{"formula": "ordered Sc₀.₆Ga₀.₂Al₀.₂N", "sg": "R3m, #160", "case": "+3% uniaxial strain along [0001]", "xc": "PBEsol", "theoretical smallest direct gap [eV]": 2.479}